Simulation summary

Q: What does r2SCAN ΔSCF give for a Si(Al)-H(i) pair in rhombohedral perovskite lanthanum aluminium oxide (charge 0, atom: Al with 1 H at 1.82 Å and 6 O at 1.86 to 2.34 Å, 1.8 Å from the defect) (remark: such values missed their lab check, which had only other elements)?
A: The ΔE_B(Al 2p) relative to the perfect crystal is 0.13 eV, the Al 2p BE shift due to initial-state effects, relative to the perfect lattice is 0.25 eV and the final-state term of the Al 2p CLS (referenced to the defect-free bulk) is -0.12 eV.

Task: estimate the r2SCAN ΔSCF on HSE06 geometries result for an Al atom (bonded to 4 O at 1.74 to 1.83 Å; 2.7 Å from the defect's centre; 2.7 Å into the amorphous Al2O3 from the interface) at an O vacancy with added 2 H (charge +4; 0.4 Å into the amorphous Al2O3 from the interface) in a stack of a-Al2O3-coated a-InGa3Zn2O8 (remark: atoms' shifts narrowly missed their lab check; one small model of the interface; includes a wider rearrangement of the stack; an unsure alignment; the passivant doesn't stay bonded at the defect; the frozen core made Al's shifts 12% off in test molecules).
Answer: Al 2p binding energy shift relative to the average inside the defect-free amorphous Al2O3 1.39 eV

Task: estimate the r2SCAN ΔSCF on HSE06 geometries result for an Al atom (bonded to 3 O at 1.86 to 1.89 Å and 1 Zr at 3.15 Å; 1.7 Å from the defect's centre; 1.6 Å into the amorphous Al2O3 from the interface) at an O vacancy (charge 0; 0.1 Å into the amorphous Al2O3 from the interface) in a stack of a-ZrO2-coated a-Al2O3 (remark: atoms' shifts narrowly missed their lab check; one small model of the interface; the frozen core made Al's shifts 12% off in test molecules).
Answer: Al 2p BE shift vs. the same atom without the defect -1.29 eV

Task: estimate the PBEsol ΔSCF on HSE06 geometries result for an Al atom (bonded to 5 O at 1.86 to 1.98 Å; 1.8 Å from the defect's centre; 4.8 Å into the amorphous Al2O3 from the interface) at an O vacancy (charge 0; 4.3 Å into the amorphous Al2O3 from the interface) in a stack of Si(001) with an overlayer of Al2O3 (remark: atoms' shifts narrowly missed their lab check; one small model of the interface; the frozen core made Al's shifts 12% off in test molecules).
Answer: Al 2p BE shift vs. the same atom without the defect -0.13 eV, initial-state Al 2p binding energy shift relative to the same atom in the defect-free structure 0.27 eV and screening part of the defect-induced Al 2p core-level shift (same atom, with vs. without the defect) -0.40 eV

Q: What does PBEsol ΔSCF on r2SCAN geometries give for an Al atom (bonded to 3 O at 1.84 to 1.87 Å; 1.6 Å from the defect's centre; 3.6 Å into the amorphous Al2O3 from the electrode's outer plane) at an O vacancy (2.2 Å into the amorphous Al2O3 from the electrode's outer plane) in a stack of TiN(001)–amorphous Al2O3–TiN(001) junction (remark: atoms' shifts narrowly missed their lab check; one small model of the interface; the stack has a lower, rebuilt form; the frozen core made Al's shifts 12% off in test molecules)?
A: The Al 2p BE shift vs. the same atom without the defect is -0.96 eV, the initial-state Al 2p binding energy shift relative to the same atom in the defect-free structure is -0.07 eV and the screening part of the defect-induced Al 2p core-level shift (same atom, with vs. without the defect) is -0.89 eV.

Q: What does r2SCAN ΔSCF on HSE06 geometries give for an Al atom (bonded to 5 O at 1.77 to 2.25 Å; 3.3 Å from the defect's centre; 1.9 Å into the amorphous Al2O3 from the interface at the Ga face (0001) of Al0.25Ga0.75N) at interstitial H (charge +1; 0.7 Å into the amorphous Al2O3 from the interface at the Ga face (0001) of Al0.25Ga0.75N) in a stack of Al2O3 on (0001) Al0.25Ga0.75N (remark: atoms' shifts narrowly missed their lab check; one small model of the interface; the glass has partly ordered; a bond of the stack has broken; the frozen core made Al's shifts 12% off in test molecules)?
A: The Al 2p BE shift vs. the same atom without the defect is 0.28 eV.

Q: What does HSE06 ΔSCF on r2SCAN geometries give for an O(As)-H(i) pair in zinc-blende aluminium arsenide [No. 216] (charge +2, atom: Al with 1 O at 1.93 Å and 3 As at 2.42 to 2.52 Å, 1.9 Å from the defect) (remark: such values missed their lab check, which had only other elements; one k-point can split like atoms by about 0.3 eV)?
A: The ΔE_B(Al 2p) relative to the perfect crystal is 1.38 eV.

Task: estimate the r2SCAN ΔSCF result for an Al(B)-B(N) pair in h-boron nitride [No. 194] (at the measured lattice, charge 0, atom: Al with 3 N at 1.80 to 2.08 Å and 1 B at 2.09 Å, part of the defect) (remark: such values missed their lab check, which had only other elements).
Answer: Al 2p core-level shift with respect to Al_B in the 0 charge state 0.41 eV, Al 2p initial-state CLS vs. Al_B (q = 0) 0.97 eV and final-state relaxation contribution to the Al 2p BE shift (reference: Al on the B sublattice at charge 0) -0.56 eV

Q: What does r2SCAN ΔSCF give for an Al(In)-Hf(In) pair in bixbyite diindium trioxide [No. 206] (charge +1, on the In site with 6 O at 2.18 Å and the In site with 6 O at 2.13 to 2.23 Å, atom: Al with 6 O at 1.97 to 2.05 Å, part of the defect) (remark: such values missed their lab check, which had only other elements)?
A: The Al 2p core-level shift with respect to Al_In in the 0 charge state is 0.35 eV, the Al 2p initial-state CLS vs. Al_In (q = 0) is 0.34 eV and the final-state relaxation contribution to the Al 2p BE shift (reference: Al on the In sublattice at charge 0) is 0.01 eV.

Q: What does r2SCAN ΔSCF on HSE06 geometries give for an Al atom (bonded to 4 O at 1.68 to 1.87 Å; 3.0 Å from the defect's centre; 1.9 Å into the amorphous Al2O3 from the interface) at an O vacancy with added S (charge +6; 0.9 Å into the amorphous InGaZnO4 from the interface) in a stack of amorphous Al2O3 on amorphous InGaZnO4 (remark: atoms' shifts narrowly missed their lab check; one small model of the interface; includes a wider rearrangement of the stack; an unsure alignment; atoms move off their sites; the frozen core made Al's shifts 12% off in test molecules)?
A: The Al 2p binding energy shift relative to the average inside the defect-free amorphous Al2O3 is 1.33 eV.

Q: What does PBEsol ΔSCF on r2SCAN geometries give for a Ca(Al)-V(N) pair in wurtzite aluminium nitride (charge 0, atom: Al with 3 N at 1.85 to 1.90 Å, 1.9 Å from the defect) (remark: such values missed their lab check, which had only other elements)?
A: The ΔE_B(Al 2p) relative to the perfect crystal is 0.13 eV.

Q: What does r2SCAN ΔSCF give for an Al atom (bonded to 11 Ti at 2.81 to 2.97 Å; 3.1 Å from the defect's centre; 4.1 Å into the electrode from the electrode's other outer plane) at a Ti vacancy (4.1 Å into the electrode from the electrode's outer plane) in a stack of monoclinic HfO2(001) between Ti3AlC(001) electrodes (remark: atoms' shifts narrowly missed their lab check; one small model of the interface; the stack's own moments are left out; the frozen core made Al's shifts 12% off in test molecules)?
A: The Al 2p binding energy shift with respect to the average peak position within the electrode without the defect is -0.17 eV.

Task: estimate the HSE06 ΔSCF on r2SCAN geometries result for an Al(Ge)-Si(Ge) pair in alpha-quartz germanium(IV) oxide [No. 152] (charge -1, atom: Al with 4 O at 1.74 to 1.75 Å, part of the defect) (remark: such values missed their lab check, which had only other elements).
Answer: Al 2p core-level shift with respect to Al_Ge in the -1 charge state 0.04 eV

Q: What does LAK ΔSCF on r2SCAN geometries give for an Al atom (bonded to 4 O at 1.79 to 2.08 Å; 1.9 Å from the defect's centre; 2.9 Å into the amorphous Al2O3 from the electrode's outer plane) at an O vacancy (3.7 Å into the amorphous Al2O3 from the electrode's outer plane) in a stack of amorphous Al2O3 sandwiched between Mo(110) electrodes with 6.2 additional O atoms/nm² (remark: atoms' shifts narrowly missed their lab check; one small model of the interface; the stack has a lower, rebuilt form; a final state screened by an electron from the metal, up to 1 eV under the poorly screened one; the frozen core made Al's shifts 12% off in test molecules)?
A: The Al 2p BE shift vs. the same atom without the defect is -0.60 eV.

Q: What does HSE06 ΔSCF on r2SCAN geometries give for an Al(Zn)-Al(Zn) pair in zinc-blende ZnS [No. 216] (charge 0, atom: Al with 4 S at 2.32 to 2.80 Å and 1 Al at 2.56 Å, part of the defect) (remark: such values missed their lab check, which had only other elements)?
A: The Al 2p core-level shift with respect to Al_Zn in the +1 charge state is -1.53 eV.

Task: estimate the r2SCAN ΔSCF result for a Ca(Al)-N(O) pair in α-aluminum(III) oxide (charge 0, atom: Al with 5 O at 1.77 to 2.16 Å and 1 N at 1.90 Å, 1.9 Å from the defect) (remark: such values missed their lab check, which had only other elements).
Answer: ΔE_B(Al 2p) relative to the perfect crystal -0.21 eV, Al 2p BE shift due to initial-state effects, relative to the perfect lattice -0.17 eV and final-state term of the Al 2p CLS (referenced to the defect-free bulk) -0.04 eV

Task: estimate the HSE06 ΔSCF on r2SCAN geometries result for an Al(Hf)-Ta(Hf) pair in m-hafnium(IV) oxide (charge 0, atom: Al with 6 O at 1.85 to 2.07 Å, part of the defect) (remark: such values missed their lab check, which had only other elements).
Answer: Al 2p core-level shift with respect to Al_Hf in the -1 charge state 0.16 eV

Task: estimate the HSE06 ΔSCF result for an Al atom (bonded to 1 F at 1.73 Å and 4 O at 1.80 to 1.96 Å; bonded to the added F; 1.7 Å into the amorphous Al2O3 from the interface) at an O vacancy with added F (charge +1; 1.4 Å into the amorphous Al2O3 from the interface) in a stack of bixbyite In2O3(001) capped with amorphous Al2O3 (remark: atoms' shifts narrowly missed their lab check; one small model of the interface; the frozen core made Al's shifts 12% off in test molecules).
Answer: Al 2p BE shift vs. the same atom without the defect 0.65 eV

Task: estimate the r2SCAN ΔSCF result for Al on Zr's site next to La on Zr's site in HfZrO4 [Pc] (polar orthorhombic phase, Hf and Zr in alternate (001) planes, charge -2, atom: Al with 5 O at 1.83 to 2.12 Å, part of the defect) (remark: such values missed their lab check, which had only other elements).
Answer: Al 2p core-level shift with respect to Al_Hf in the -1 charge state -0.23 eV, Al 2p initial-state CLS vs. Al_Hf (q = -1) -0.27 eV and final-state relaxation contribution to the Al 2p BE shift (reference: Al on the Hf sublattice at charge -1) 0.04 eV

Q: What does HSE06 ΔSCF give for an Al atom (bonded to 5 O at 1.80 to 1.92 Å; 2.3 Å from the defect's centre; 2.1 Å into the amorphous Al2O3 from the interface) at an O vacancy with added F (charge +1; 2.1 Å into the amorphous Al2O3 from the interface) in a stack of amorphous Al2O3 on amorphous InGaZn4O7 (remark: atoms' shifts narrowly missed their lab check; one small model of the interface; the frozen core made Al's shifts 12% off in test molecules)?
A: The Al 2p BE shift vs. the same atom without the defect is 0.59 eV.